DFT results

Q: What does rev-vdW-DF2 give for Sc in place of one Ni atom 3.8 Å below the Ni-terminated δ-Ni2Si(100) surface (axes b < a < c) (remark: a whole plane shifted sideways, so it may depend on the slab's size)?
A: The height of Sc above the clean surface's top atoms is -3.40 Å, the displacement of Sc from the lattice site is 0.38 Å, the distance from Sc to the nearest Si is 2.54 Å, the distance from Sc to the nearest Ni is 2.57 Å, the Bader charge of Sc is 1.33 e and the largest displacement of a host atom is 0.56 Å.